DFT results

Crystal  System  Method  Remark  Ir 4f7/2 core-level binding energy (CLBE, Fermi-level reference, aligned to one measured peak) [eV]  Ir 4f7/2 relative binding energy (substrate line set to zero) [eV]
bare (111)-oriented iridium surface  surface Ir atom (bonded to 9 Ir, and to Al of the adsorbate; level with the adsorbate-free surface's top heavy atom) beside intact adsorbed Al(NMe2)3, surface coverage 0.98 nm⁻²  RPBE ΔSCF on r²SCAN+rVV10 geometries  its lab check passed, but had no case like this  60.29  -0.52